Compound, System, Method, Remark, Adsorption energy E_ads (negative = exothermic) [eV]
benzene adsorbed on amorphous SiO2 with 4.1 Si-CH3 per nm², associative (non-dissociative) adsorption at 0.69 nm⁻², rev-vdW-DF2//r2SCAN+rVV10, "not checked against measurements; one small patch, and a learned potential made the glass", -0.54